Computed values

[hybrid DFT (HSE06)] Sc4InSeS2 in P2/m: enthalpy of formation = -1.5 eV atom⁻¹
[DFT-PBEsol] intermetallic Pt2GaSn in Fdd2: enthalpy of formation = -0.6 eV atom⁻¹
[DFT-PBEsol] pyrite platinum diphosphide: enthalpy of formation = -0.8 eV atom⁻¹
[DFT-PBEsol] Ba2PdS in Imma: enthalpy of formation = -1.2 eV atom⁻¹
[DFT (r2SCAN)] intermetallic In6Rh2Pt in P-3m1: enthalpy of formation = -0.3 eV atom⁻¹
[r2SCAN+D3(BJ)] C12H8N4O2 in C2/m: enthalpy of formation = 0.0 eV atom⁻¹
[r2SCAN+D3(BJ)] Al2TeSe in P-6m2: enthalpy of formation = -0.6 eV atom⁻¹
[PET-OMat-S (machine-learned potential)] intermetallic BaAuCu2 in R-3m: enthalpy of formation = -0.3 eV atom⁻¹
[DFT-PBEsol] RhNi7 in Fm-3m: enthalpy of formation = 0.0 eV atom⁻¹
[optB88-vdW] lead cadmium sulfide Pb3CdS4 in P4/mmm (remark: doubtful: it includes the strain energy of another functional's geometry): enthalpy of formation = -0.7 eV atom⁻¹
[rev-vdW-DF2] SbOBr2I in C2/m: enthalpy of formation = -0.7 eV atom⁻¹
[hybrid DFT (HSE06)] Na3SeO4F in I4/mcm: enthalpy of formation = -1.7 eV atom⁻¹
[RPA@r2SCAN] Zr3S2Te4 in P3m1: enthalpy of formation = -1.3 eV atom⁻¹
[DFT-PBEsol] nickel indium silicide Ni12InSi3 in P4/mmm: enthalpy of formation = -0.4 eV atom⁻¹
[RPA@r2SCAN] strontium nickel palladium silicide SrNiPdSi in P-6m2: enthalpy of formation = -0.5 eV atom⁻¹
[SCAN] titanium vanadium chromium nitride TiVCrN3 in P3m1 (remark: doubtful): enthalpy of formation = -1.4 eV atom⁻¹
[MS-PBEl] plutonium palladium carbide PuPd3C in Pm-3m: enthalpy of formation = 0.0 eV atom⁻¹
[r2SCAN+D3(BJ)] Pt3Sn2SSe9 in Cm: enthalpy of formation = -0.5 eV atom⁻¹
[PET-OMat-S (machine-learned potential)] intermetallic VRe in P21/m: enthalpy of formation = -0.3 eV atom⁻¹
[DFT-PBEsol] intermetallic Mg5Y in C2/m: enthalpy of formation = 0.0 eV atom⁻¹
[DFT (LDA)] CsMnNiCl6 in P312 (remark: doubtful: it includes the strain energy of another functional's geometry): enthalpy of formation = -1.2 eV atom⁻¹
[DFT (LDA)] Li2Ta2Se3S in P3m1 (remark: doubtful: it includes the strain energy of another functional's geometry): enthalpy of formation = -1.2 eV atom⁻¹
[DFT-PBEsol] Si3C2Sn in P3m1: enthalpy of formation = 0.4 eV atom⁻¹
[PET-MAD-S 1.6 (machine-learned potential)] La3Au3Bi2AsH3 in R3: enthalpy of formation = -0.7 eV atom⁻¹